DFT results

Q: What does r2SCAN give for Y5Si2Se2 (Cmce, no. 64)?
A: The EFG Vzz (Si) is 2.86 ×10²¹ V/m², the (Vxx − Vyy)/Vzz at the Si site is 0.23, the EFG Vzz (Se) is 1.37 ×10²¹ V/m² and the (Vxx − Vyy)/Vzz at the Se site is 0.10.

Task: estimate the r2SCAN result for FrNa3Li12Ge4O16 (I4/m, no. 87).
Answer: EFG Vzz (Fr) -1.91 ×10²¹ V/m², (Vxx − Vyy)/Vzz at the Fr site 0.00, EFG Vzz (Ge) 3.53 ×10²¹ V/m², (Vxx − Vyy)/Vzz at the Ge site 0.08, Ge quadrupolar coupling constant CQ (absolute value) 16.7 MHz and highest NQR transition frequency for Ge 2.79 MHz

Q: What does r2SCAN+rVV10 give for Cu2Sb2S5 (C2/m, no. 12)?
A: The EFG Vzz (Cu) is 6.10 ×10²¹ V/m², the (Vxx − Vyy)/Vzz at the Cu site is 0.89, the Cu quadrupolar coupling constant CQ (absolute value) is 32.4 MHz, the highest NQR transition frequency for Cu is 18.2 MHz, the EFG Vzz (Sb) is -20.3 ×10²¹ V/m² and the (Vxx − Vyy)/Vzz at the Sb site is 0.03.

Q: What does r2SCAN give for Tl6RuO6 (R-3)?
A: The EFG Vzz (O) is 2.62 ×10²¹ V/m², the (Vxx − Vyy)/Vzz at the O site is 0.79, the O quadrupolar coupling constant CQ (absolute value) is 1.62 MHz and the highest NQR transition frequency for O is 0.444 MHz.

Task: estimate the r2SCAN result for La2AlSn2 (Immm, no. 71).
Answer: EFG Vzz (La) 1.94 ×10²¹ V/m², (Vxx − Vyy)/Vzz at the La site 0.55, La quadrupolar coupling constant CQ (absolute value) 9.65 MHz, highest NQR transition frequency for La 2.00 MHz, EFG Vzz (Al) -1.98 ×10²¹ V/m² and (Vxx − Vyy)/Vzz at the Al site 0.51

Task: estimate the r2SCAN+U+rVV10 result for RbNaFe2I8 (P-3, no. 147).
Answer: EFG Vzz (Rb) -0.074 ×10²¹ V/m², (Vxx − Vyy)/Vzz at the Rb site 0.87, Rb quadrupolar coupling constant CQ (absolute value) 0.240 MHz, highest NQR transition frequency for Rb 0.134 MHz, EFG Vzz (Na) -0.093 ×10²¹ V/m² and (Vxx − Vyy)/Vzz at the Na site 0.10

Task: estimate the r2SCAN result for Ca2BiIrO8 (Cmmm, no. 65).
Answer: EFG Vzz (Ca) -1.22 ×10²¹ V/m², (Vxx − Vyy)/Vzz at the Ca site 0.77, Ca quadrupolar coupling constant CQ (absolute value) 1.21 MHz, highest NQR transition frequency for Ca 0.243 MHz, EFG Vzz (Bi) 57.1 ×10²¹ V/m² and (Vxx − Vyy)/Vzz at the Bi site 0.94

Q: What does r2SCAN+U give for FrMnAlF6 (Imma, no. 74)?
A: The EFG Vzz (Al) is 1.46 ×10²¹ V/m², the (Vxx − Vyy)/Vzz at the Al site is 0.05, the Al quadrupolar coupling constant CQ (absolute value) is 5.17 MHz and the highest NQR transition frequency for Al is 1.55 MHz.

Q: What does r2SCAN give for Y2H4Se (R-3m)?
A: The EFG Vzz (Y) is 3.13 ×10²¹ V/m², the (Vxx − Vyy)/Vzz at the Y site is 0.00, the EFG Vzz (Se) is 4.85 ×10²¹ V/m² and the (Vxx − Vyy)/Vzz at the Se site is 0.00.

Task: estimate the r2SCAN result for Cu3In (Pmmn).
Answer: EFG Vzz (In) -1.55 ×10²¹ V/m², (Vxx − Vyy)/Vzz at the In site 0.58, In quadrupolar coupling constant CQ (absolute value) 28.9 MHz and highest NQR transition frequency for In 4.68 MHz

Q: What does r2SCAN give for pyrochlore Dy2Ti2O7?
A: The EFG Vzz (Ti) is 4.46 ×10²¹ V/m², the (Vxx − Vyy)/Vzz at the Ti site is 0.00, the Ti quadrupolar coupling constant CQ (absolute value) is 26.7 MHz and the highest NQR transition frequency for Ti is 5.71 MHz.

Q: What does r2SCAN give for Sc2H4S (R-3m, no. 166)?
A: The EFG Vzz (Sc) is 1.63 ×10²¹ V/m², the (Vxx − Vyy)/Vzz at the Sc site is 0.00, the Sc quadrupolar coupling constant CQ (absolute value) is 8.67 MHz, the highest NQR transition frequency for Sc is 1.86 MHz, the EFG Vzz (S) is 2.56 ×10²¹ V/m² and the (Vxx − Vyy)/Vzz at the S site is 0.00.

Q: What does r2SCAN+rVV10 give for Cs2TlTa6Cl18 (R-3, no. 148)?
A: The EFG Vzz (Cs) is 5.89 ×10²¹ V/m², the (Vxx − Vyy)/Vzz at the Cs site is 0.00, the Cs quadrupolar coupling constant CQ (absolute value) is 0.488 MHz, the highest NQR transition frequency for Cs is 0.105 MHz, the EFG Vzz (Tl) is -1.31 ×10²¹ V/m² and the (Vxx − Vyy)/Vzz at the Tl site is 0.00.

Q: What does r2SCAN+rVV10 give for K3La2BiS6 (C2/m, no. 12)?
A: The EFG Vzz (La) is 5.63 ×10²¹ V/m², the (Vxx − Vyy)/Vzz at the La site is 0.02, the La quadrupolar coupling constant CQ (absolute value) is 28.0 MHz, the highest NQR transition frequency for La is 6.01 MHz, the EFG Vzz (Bi) is -4.50 ×10²¹ V/m² and the (Vxx − Vyy)/Vzz at the Bi site is 0.02.

Q: What does r2SCAN give for MnCrNbTe4 (Cm, no. 8)?
A: The EFG Vzz (Mn) is -2.34 ×10²¹ V/m², the (Vxx − Vyy)/Vzz at the Mn site is 0.88, the Mn quadrupolar coupling constant CQ (absolute value) is 18.7 MHz, the highest NQR transition frequency for Mn is 5.05 MHz, the EFG Vzz (Cr) is 0.98 ×10²¹ V/m² and the (Vxx − Vyy)/Vzz at the Cr site is 0.09.

Q: What does r2SCAN+rVV10 give for Y2CuInTe4 (Cmcm)?
A: The EFG Vzz (In) is 3.52 ×10²¹ V/m², the (Vxx − Vyy)/Vzz at the In site is 0.90, the In quadrupolar coupling constant CQ (absolute value) is 65.7 MHz and the highest NQR transition frequency for In is 10.2 MHz.